Simulation summary

Q: What does DFT-PBEsol give for BaGa2Ge2 [I4/mmm]?
A: The Drude ħω_p (rms average over x, y and z) is 5.508 eV, the Drude ħω_p (ab-plane component) is 5.703 eV, the c-axis Drude plasma frequency is 5.096 eV, the ⟨ρλ⟩ (orientational average) is 14.22 10⁻¹⁶ Ω m², the bulk resistivity × MFP, basal plane is 13.79 10⁻¹⁶ Ω m² and the product of resistivity and electron mean free path along the c direction is 15.18 10⁻¹⁶ Ω m².

Task: estimate the DFT-r2SCAN result for La₄O [Pm3̄m].
Answer: Drude ħω_p (rms average over x, y and z) 4.571 eV and ⟨ρλ⟩ (orientational average) 11.70 10⁻¹⁶ Ω m²

Task: estimate the DFT-r2SCAN result for BaMgAl₂Si [Imm2] (remark: doubtful).
Answer: Drude ħω_p (rms average over x, y and z) 2.376 eV and ⟨ρλ⟩ (orientational average) 46.12 10⁻¹⁶ Ω m²

Task: estimate the DFT-PBEsol result for Hf₃ZrN [Pm3̄m].
Answer: Drude ħω_p (rms average over x, y and z) 4.555 eV, ⟨ρλ⟩ (orientational average) 10.25 10⁻¹⁶ Ω m², VRH Poisson's ratio 0.270, aggregate compressional wave velocity VP 4.710 km s⁻¹, transverse elastic wave velocity in the polycrystal 2.643 km s⁻¹ and elastic Debye temperature θD 335.1 K

Q: What does DFT-r2SCAN give for Sc₃Rh₂Pt [P4/mmm]?
A: The Drude ħω_p (rms average over x, y and z) is 5.392 eV, the Drude ħω_p (ab-plane component) is 4.841 eV, the c-axis Drude plasma frequency is 6.353 eV, the ⟨ρλ⟩ (orientational average) is 11.54 10⁻¹⁶ Ω m², the bulk resistivity × MFP, basal plane is 13.71 10⁻¹⁶ Ω m² and the product of resistivity and electron mean free path along the c direction is 8.771 10⁻¹⁶ Ω m².

Q: What does DFT-r2SCAN give for SrLaZn₂Si₂ [P3̄m1]?
A: The Drude ħω_p (rms average over x, y and z) is 2.377 eV, the Drude ħω_p (ab-plane component) is 2.857 eV, the c-axis Drude plasma frequency is 0.793 eV, the ⟨ρλ⟩ (orientational average) is 31.30 10⁻¹⁶ Ω m², the bulk resistivity × MFP, basal plane is 21.89 10⁻¹⁶ Ω m² and the product of resistivity and electron mean free path along the c direction is 223.7 10⁻¹⁶ Ω m².

Task: estimate the DFT-r2SCAN result for CaZnGe [P4/nmm] (remark: doubtful).
Answer: Drude ħω_p (rms average over x, y and z) 2.238 eV, Drude ħω_p (ab-plane component) 2.705 eV, c-axis Drude plasma frequency 0.625 eV and product of resistivity and electron mean free path along the c direction 238.1 10⁻¹⁶ Ω m²

Q: What does DFT-r2SCAN give for NbZr₃Ga₂ [Fmm2]?
A: The Drude ħω_p (rms average over x, y and z) is 3.515 eV and the ⟨ρλ⟩ (orientational average) is 14.65 10⁻¹⁶ Ω m².

Q: What does DFT-PBEsol give for LaZrC [Pmmn] (remark: doubtful)?
A: The Drude ħω_p (rms average over x, y and z) is 3.121 eV.

Task: estimate the DFT-PBEsol result for LaAgCu4 [F-43m].
Answer: Drude ħω_p (rms average over x, y and z) 3.541 eV, ⟨ρλ⟩ (orientational average) 18.48 10⁻¹⁶ Ω m², VRH Poisson's ratio 0.348, aggregate compressional wave velocity VP 4.272 km s⁻¹, transverse elastic wave velocity in the polycrystal 2.062 km s⁻¹ and elastic Debye temperature θD 277.0 K

Task: estimate the DFT-PBEsol result for ZrVW4 [F-43m].
Answer: Drude ħω_p (rms average over x, y and z) 4.470 eV, ⟨ρλ⟩ (orientational average) 12.60 10⁻¹⁶ Ω m², VRH Poisson's ratio 0.331, aggregate compressional wave velocity VP 5.013 km s⁻¹, transverse elastic wave velocity in the polycrystal 2.518 km s⁻¹ and elastic Debye temperature θD 325.8 K

Q: What does DFT-PBEsol give for Ti₃Ru [Fm3̄m]?
A: The Drude ħω_p (rms average over x, y and z) is 5.934 eV, the ⟨ρλ⟩ (orientational average) is 5.215 10⁻¹⁶ Ω m², the relative energy vs. the Immm polymorph is 117.0 meV atom⁻¹, the VRH Poisson's ratio is 0.360, the aggregate compressional wave velocity VP is 5.462 km s⁻¹ and the transverse elastic wave velocity in the polycrystal is 2.555 km s⁻¹.

Q: What does DFT-PBEsol give for Sc₃ZnO [Pm3̄m]?
A: The Drude ħω_p (rms average over x, y and z) is 3.047 eV, the ⟨ρλ⟩ (orientational average) is 19.66 10⁻¹⁶ Ω m², the VRH Poisson's ratio is 0.202, the aggregate compressional wave velocity VP is 7.004 km s⁻¹, the transverse elastic wave velocity in the polycrystal is 4.281 km s⁻¹ and the elastic Debye temperature θD is 558.1 K.

Q: What does DFT-r2SCAN give for CaAuSi [Pmma]?
A: The Drude ħω_p (rms average over x, y and z) is 4.544 eV and the ⟨ρλ⟩ (orientational average) is 18.70 10⁻¹⁶ Ω m².

Task: estimate the DFT-r2SCAN result for L12 Ni₃Sn [Pm3̄m] (remark: doubtful: two programs disagree under PBEsol).
Answer: Drude ħω_p (rms average over x, y and z) 1.705 eV

Task: estimate the DFT-r2SCAN result for Nb₂Ag [I4/mcm] (using the Nb₂Pd cell parameters).
Answer: Drude ħω_p (rms average over x, y and z) 3.778 eV, Drude ħω_p (ab-plane component) 3.856 eV, c-axis Drude plasma frequency 3.616 eV, ⟨ρλ⟩ (orientational average) 11.80 10⁻¹⁶ Ω m², bulk resistivity × MFP, basal plane 11.46 10⁻¹⁶ Ω m² and product of resistivity and electron mean free path along the c direction 12.54 10⁻¹⁶ Ω m²

Q: What does DFT-r2SCAN give for HfNbPd [P4/nmm] (using the HfNbAg cell parameters) (remark: doubtful)?
A: The Drude ħω_p (rms average over x, y and z) is 4.221 eV and the Drude ħω_p (ab-plane component) is 4.314 eV.

Q: What does DFT-r2SCAN give for ordered LaAl₁.₅Ga₀.₅ [Pmm2]?
A: The Drude ħω_p (rms average over x, y and z) is 3.650 eV and the ⟨ρλ⟩ (orientational average) is 18.96 10⁻¹⁶ Ω m².

Task: estimate the DFT-PBEsol result for BaAgC₂ [P4/mmm].
Answer: Drude ħω_p (rms average over x, y and z) 3.328 eV, Drude ħω_p (ab-plane component) 3.468 eV, c-axis Drude plasma frequency 3.028 eV, ⟨ρλ⟩ (orientational average) 14.24 10⁻¹⁶ Ω m², bulk resistivity × MFP, basal plane 13.46 10⁻¹⁶ Ω m² and product of resistivity and electron mean free path along the c direction 16.12 10⁻¹⁶ Ω m²

Q: What does DFT-r2SCAN give for AgGa₃ [P4/mmm]?
A: The Drude ħω_p (rms average over x, y and z) is 9.572 eV, the Drude ħω_p (ab-plane component) is 10.45 eV, the c-axis Drude plasma frequency is 7.515 eV, the ⟨ρλ⟩ (orientational average) is 7.736 10⁻¹⁶ Ω m², the bulk resistivity × MFP, basal plane is 6.588 10⁻¹⁶ Ω m² and the product of resistivity and electron mean free path along the c direction is 11.88 10⁻¹⁶ Ω m².

Q: What does DFT-r2SCAN give for HfSe [P6₃/mmc]?
A: The Drude ħω_p (rms average over x, y and z) is 3.579 eV, the Drude ħω_p (ab-plane component) is 3.510 eV, the c-axis Drude plasma frequency is 3.711 eV, the ⟨ρλ⟩ (orientational average) is 24.99 10⁻¹⁶ Ω m², the bulk resistivity × MFP, basal plane is 24.04 10⁻¹⁶ Ω m² and the product of resistivity and electron mean free path along the c direction is 27.13 10⁻¹⁶ Ω m².

Q: What does DFT-PBEsol give for Ru₃NiSi₂ [P4̄m2]?
A: The Drude ħω_p (rms average over x, y and z) is 5.649 eV, the Drude ħω_p (ab-plane component) is 5.812 eV, the c-axis Drude plasma frequency is 5.307 eV, the ⟨ρλ⟩ (orientational average) is 6.835 10⁻¹⁶ Ω m², the bulk resistivity × MFP, basal plane is 6.842 10⁻¹⁶ Ω m² and the product of resistivity and electron mean free path along the c direction is 6.823 10⁻¹⁶ Ω m².

Q: What does DFT-r2SCAN give for In₂GaAs₂Sb [P3̄m1] (applied [0001]–[11̄00] shear of +3.38%) (remark: doubtful: differences from other cells or methods may come from unequal k-meshes, smearings or other settings)?
A: The Drude ħω_p (rms average over x, y and z) is 5.942 eV and the ⟨ρλ⟩ (orientational average) is 13.97 10⁻¹⁶ Ω m².

Q: What does DFT-r2SCAN give for WMo2 [P4/nmm]?
A: The Drude ħω_p (rms average over x, y and z) is 7.742 eV, the Drude ħω_p (ab-plane component) is 7.775 eV, the c-axis Drude plasma frequency is 7.674 eV, the ⟨ρλ⟩ (orientational average) is 7.507 10⁻¹⁶ Ω m², the bulk resistivity × MFP, basal plane is 7.564 10⁻¹⁶ Ω m² and the product of resistivity and electron mean free path along the c direction is 7.395 10⁻¹⁶ Ω m².

Q: What does DFT-r2SCAN give for LaRu₂Ga₃ [P6/mmm]?
A: The Drude ħω_p (rms average over x, y and z) is 3.799 eV, the Drude ħω_p (ab-plane component) is 2.975 eV, the c-axis Drude plasma frequency is 5.058 eV, the ⟨ρλ⟩ (orientational average) is 13.99 10⁻¹⁶ Ω m², the bulk resistivity × MFP, basal plane is 20.35 10⁻¹⁶ Ω m² and the product of resistivity and electron mean free path along the c direction is 8.611 10⁻¹⁶ Ω m².

Q: What does DFT-PBEsol give for NbCu₅ [F4̄3m]?
A: The Drude ħω_p (rms average over x, y and z) is 2.127 eV, the ⟨ρλ⟩ (orientational average) is 25.53 10⁻¹⁶ Ω m², the VRH Poisson's ratio is 0.310, the aggregate compressional wave velocity VP is 5.587 km s⁻¹, the transverse elastic wave velocity in the polycrystal is 2.929 km s⁻¹ and the elastic Debye temperature θD is 420.6 K.

Q: What does DFT-r2SCAN give for TiZrGe [P4/nmm]?
A: The Drude ħω_p (rms average over x, y and z) is 3.708 eV, the Drude ħω_p (ab-plane component) is 4.035 eV, the c-axis Drude plasma frequency is 2.946 eV, the ⟨ρλ⟩ (orientational average) is 14.39 10⁻¹⁶ Ω m², the bulk resistivity × MFP, basal plane is 12.46 10⁻¹⁶ Ω m² and the product of resistivity and electron mean free path along the c direction is 20.88 10⁻¹⁶ Ω m².

Task: estimate the DFT-r2SCAN result for ZrIr2In [I4/mmm] (remark: doubtful).
Answer: Drude ħω_p (rms average over x, y and z) 5.245 eV, Drude ħω_p (ab-plane component) 2.265 eV, ⟨ρλ⟩ (orientational average) 15.83 10⁻¹⁶ Ω m² and bulk resistivity × MFP, basal plane 74.58 10⁻¹⁶ Ω m²

Task: estimate the DFT-PBEsol result for MgLaAgSi₂ [I4̄m2] (remark: doubtful).
Answer: Drude ħω_p (rms average over x, y and z) 3.557 eV and Drude ħω_p (ab-plane component) 3.286 eV

Task: estimate the DFT-r2SCAN result for Mg₂Ni [I4/mcm].
Answer: Drude ħω_p (rms average over x, y and z) 4.040 eV, Drude ħω_p (ab-plane component) 4.407 eV, c-axis Drude plasma frequency 3.180 eV, ⟨ρλ⟩ (orientational average) 18.05 10⁻¹⁶ Ω m², bulk resistivity × MFP, basal plane 15.48 10⁻¹⁶ Ω m² and product of resistivity and electron mean free path along the c direction 27.05 10⁻¹⁶ Ω m²

Task: estimate the DFT-r2SCAN result for BaSr₂Mg [Fm3̄m].
Answer: Drude ħω_p (rms average over x, y and z) 2.250 eV and ⟨ρλ⟩ (orientational average) 44.96 10⁻¹⁶ Ω m²

Q: What does DFT-PBEsol give for Ga2NP [P3m1] (-1.2% biaxial strain in the (10-10) plane)?
A: The Drude ħω_p (rms average over x, y and z) is 1.705 eV, the ⟨ρλ⟩ (orientational average) is 81.72 10⁻¹⁶ Ω m², the strain-induced change in total energy is 3.002 meV atom⁻¹ and the mean biaxial stress (tension positive) is -2.671 GPa.